Calculated properties

When the recoil ejection of CH3 from the surface of amorphous SiO2 with 2.1 OSiMe3 and 2.1 OH per nm² (kick along the outward normal to the group CH3 as a whole, which has 1 C-Si bond to the surface and whose C lies 0.92 Å below the highest atom, 1.45 nm² cell at 0 K, one trajectory after a recoil of 4.962 eV) is calculated with r²SCAN molecular dynamics (remark: a learned potential made the glass), the restoring force on the CH3 group at t = 6.7 fs is 2.94 eV/Å, the restoring force on the CH3 group at t = 14.48 fs is 2.86 eV/Å, the restoring force on the CH3 group at t = 25.83 fs is 2.16 eV/Å, the restoring force on the CH3 group at t = 40.74 fs is 0.83 eV/Å and the restoring force on the CH3 group at t = 63.24 fs is 0.38 eV/Å.